Compound  Space group  Functional  Result
Nb2Cr  No. 140  HSE06  density of states within about 0.2 eV of the Fermi energy 0.786 states/eV per atom; isotropic shear modulus μ (Hill approximation) 33.55 GPa; Hill Young's modulus E_H 95.27 GPa; C11 240.5 GPa; C12 181.8 GPa; C13 170.8 GPa
TiMoPt2Al4  Pmmm  PBEsol  compression modulus 171 GPa